Simulation summary

| crystal | symmetry | method | result |
|---|---|---|---|
| Al6AuNiY2 | P4mm | r2SCAN meta-GGA | g(E_F) 0.36 per eV per atom |
| Ta9Ir2S6 | P-62m | r2SCAN meta-GGA | mean atomic volume 18.8 Å3/atom |
| Cu2CdI4 | P-42m | r2SCAN meta-GGA | r²SCAN energy gap without spin-orbit interaction 1.58 eV |
| RuNi2Ta | I4/mmm | r2SCAN meta-GGA | density of states at the Fermi level with spin-orbit coupling 0.43 per eV per atom; cohesive energy including spin-orbit coupling 5.96 eV/atom |
| Au6LaSr2 | P6/mmm | r2SCAN meta-GGA | absolute value of the nuclear quadrupole coupling constant of lanthanum 8.54 MHz; La NQR frequency ν_NQR (highest line) 1.83 MHz |
| KH3PO3F | P2_1/c | HSE06 hybrid DFT | calculated energy gap 8.49 eV |
| Ba3AgTa2O9 | C2/m | r2SCAN meta-GGA | formation energy from the elements -2.86 eV/atom |
| Bi4GeS7 | P-3m1 | r2SCAN shifted to the HSE06 gap with spin–orbit coupling | refractive index for 589 nm light polarised normal to the c axis 4.81; n_c(589 nm) 4.33 |